## bare Mo(110) slab, surface Mo atom (bonded to 10 Mo, and to 2 C and O of the adsorbate; 0.1 Å above the adsorbate-free surface's top heavy atom) beside intact adsorbed 2,2,6,6-tetramethyl-3,5-heptanedione (enol), at a coverage of 0.65/nm²
r²SCAN ΔSCF on r²SCAN+rVV10 geometries results
remark: its lab check passed, but had no case like this
core-level Mo 3d5/2 binding energy (from the Fermi level, calibrated to one measured line): 227.77 eV
core-level Mo 3d5/2 binding-energy shift (relative to the substrate's own line): -0.13 eV
initial-state part of the Mo 3d5/2 shift (relative to the substrate's own line): 0.00 eV
final-state (screening) part of the Mo 3d5/2 shift (relative to the substrate's own line): -0.13 eV

## m-HfO2(010) between Mo(110) electrodes, Mo atom (bonded to 2 O at 2.16 to 2.27 Å and 9 Mo at 2.66 to 3.24 Å; bonded to the added O; in the electrode's outer plane) at interstitial O (1.5 Å outside the electrode's outer plane) in a stack
LAK ΔSCF on r²SCAN geometries results
remark: atoms' shifts narrowly missed their lab check; one small model of the interface
core-level Mo 3d5/2 binding energy (from the Fermi level, calibrated to one measured line): 228.38 eV
core-level Mo 3d binding-energy shift (relative to the mean line inside the electrode without the defect): 0.20 eV

## bare (0001) β-Si3N4, Mo atom (bonded to 6 C, and to Si of the surface) of intact adsorbed Mo(CO)6, at a coverage of 0.67/nm²
HSE06 ΔSCF on r²SCAN+rVV10 geometries results
remark: its lab check passed, but had no case like this; the surface is metastable, as it has a lower form; its calibration, in a metal, may not carry over; at best metastable, as a reacted form is lower; less sure for a transition metal in a compound
core-level Mo 3d5/2 binding energy (from the vacuum level of the adsorbate-free surface, calibrated to one measured line): 234.35 eV

## (111) face of germanium whose topmost atoms each carry a single hydrogen atom, Mo atom (in ClMoO2; bonded to 2 O and Cl, and to Ge of the surface) of the adsorbed product of the step Ge-H* + MoO2Cl2 → Ge-MoO2Cl* + HCl, at a coverage of 0.80/nm²
r²SCAN ΔSCF on r²SCAN+rVV10 geometries results
remark: its lab check passed, but had no case like this; its calibration, in a metal, may not carry over; the product may have lower forms; less sure, as electrons probably drifted into a level that the hole pulls down; less sure for a transition metal in a compound
core-level Mo 3d5/2 binding energy (from the vacuum level of the adsorbate-free surface, calibrated to one measured line): 235.36 eV

## bare θ-TaN(0001), ending in Ta, Mo atom (in C6MoO6; bonded to 6 C, and to 2 Ta of the surface) of reacted Mo(CO)6 (split into C5MoO5 (on Ta) and CO (on Ta)), at a coverage of 1.12/nm²
r²SCAN ΔSCF on r²SCAN+rVV10 geometries results
remark: its lab check passed, but had no case like this; the surface is metastable, as it has a lower form; its calibration, in a metal, may not carry over; other products may be lower; less sure for a transition metal in a compound
core-level Mo 3d5/2 binding energy (from the Fermi level, calibrated to one measured line): 228.00 eV

## hydroxyl-terminated MgO(111) with 13.1 bridging OH groups per square nanometer, Mo atom (bonded to 2 O and 2 Cl, and to O of the surface) of intact adsorbed MoO2Cl2, at a coverage of 1.09/nm²
PBEsol ΔSCF on r²SCAN+rVV10 geometries results
remark: its lab check passed, but had no case like this; its calibration, in a metal, may not carry over; a bond of the surface opens; less sure, as electrons probably drifted into a level that the hole pulls down; functionals disagree widely; less sure for a transition metal in a compound
core-level Mo 3d5/2 binding energy (from the vacuum level of the adsorbate-free surface, calibrated to one measured line): 234.65 eV